Computed values

crystal  space group  system  functional  remark  result
palladium telluride (Pd3Te8)  R-3  Pt dopant on a Pd site, substitution level 1/9  r2SCAN+SOC  -  electronic DOS in a window of about ±0.4 eV centered on the Fermi energy 0.507 states/eV per atom
WAgCu intermetallic  I4mm  -  PBEsol  -  elastic modulus C13 164.2 GPa; elastic modulus C33 222.8 GPa; elastic modulus C44 105.3 GPa; ν_H 0.346; polycrystalline longitudinal sound velocity 4.583 km s⁻¹; S-wave velocity of the polycrystalline material 2.226 km s⁻¹
scandium gallium telluride (Sc5Ga2Te)  Fmmm  Al dopant on a Ga site, substitution level 1/8  LDA  doubtful: it includes the strain energy of another functional's geometry  ΔE_sub 0.67 eV
ordered NbW0.5Mo0.5  Fm-3m  -  SevenNet-0 (machine-learned potential)  without LO-TO splitting  maximum zone-center phonon frequency (no LO-TO splitting) 163 cm⁻¹
tantalum niobium copper silicide (TaNb4Cu4Si4)  I4/m  Fe dopant on a Cu site, substitution level 1/8  PBEsol  -  electronic DOS in a window of about ±0.4 eV centered on the Fermi energy 0.432 states/eV per atom; spin polarization near the Fermi level -12.74 %; total magnetization of the cell 1.942 μB; largest on-site spin moment 1.682 μB
Ba4Li6N8NbTa  C2  -  r2SCAN  -  formation energy from the elements -1.06 eV per atom
La2FeAlO6  I4/m  (100) surface, 8.1 Å film  r2SCAN+rVV10  not the ground state  E_vac − E_CBM 4.03 eV
Pb3SSeTe  C2/m  -  optB86b-vdW  doubtful: it includes the strain energy of another functional's geometry  formation energy from the elements -0.54 eV per atom